Simulation summary

CH2CHC/Ir(100) | RPBE//rev-vdW-DF2 (remark: the same calculation in rev-vdW-DF2 missed its lab check) | E_form using CH4 gas and H2 gas as references 3.25 eV
NH2 adsorbed on Ru(0001) with an F precoverage of 11.8 nm⁻², slab area 1.02 × 10⁻¹⁴ cm² per cell | r2SCAN+rVV10//rev-vdW-DF2 (remark: the same calculation in rev-vdW-DF2 missed its lab check on clean surfaces) | E_form using NH3 gas and H2 gas as references -0.59 eV | change in adsorbate binding energy from the clean surface (positive = weakened, negative = strengthened) 0.22 eV
C6H6-precovered Mo(110) (1.7 C6H6 per nm²) with adsorbed CH2CH2OH, slab area 1.75 × 10⁻¹⁴ cm² per cell | optB88-vdW//rev-vdW-DF2 (remark: the same calculation in rev-vdW-DF2 missed its lab check on clean surfaces) | E_f [CH4(g)/H2O(g)/H2(g) reference] 1.07 eV
H(ads) on Rh(211) with an existing CH2CHCH2 coverage of 2.8 nm⁻², slab area 1.07 × 10⁻¹⁴ cm² per cell | optB88-vdW//rev-vdW-DF2 (remark: the same calculation in rev-vdW-DF2 missed its lab check on clean surfaces) | formation energy relative to H2(g) -0.37 eV | change in adsorbate binding energy from the clean surface (positive = weakened, negative = strengthened) 0.15 eV
interstitial O near the interface of SiO2 on the polar faces of 4H-SiC, 2.2 Å into the 4H-SiC from interface 2, the C face, (000-1), of 4H-SiC against SiO2, bonded to 3 Si at charge +2, bonded to 1 C + 2 Si at charge -2, Fermi level at the VBM of 4H-SiC, against O2 molecules | HSE06 (remark: one site in one model; includes a wider rearrangement of the stack; the defect moves or rebonds away from this site; its depth differs with its charge; not checked against measurements) | ΔE_f, charge state +2 -2.81 eV
AlH(N(CH3)3) adsorbed on Al/Cu-terminated θ-CuAl2(101) | RPBE//rev-vdW-DF2 (remark: the same calculation in rev-vdW-DF2 missed its lab check) | formation energy ΔE_f with respect to solid aluminum and gaseous CH4, NH3 and H2 2.77 eV
CH3CH2C adsorbed on Al-terminated Ni2Al3(10-11) | r2SCAN+rVV10//rev-vdW-DF2 (remark: the same calculation in rev-vdW-DF2 missed its lab check) | E_form using CH4 gas and H2 gas as references 1.61 eV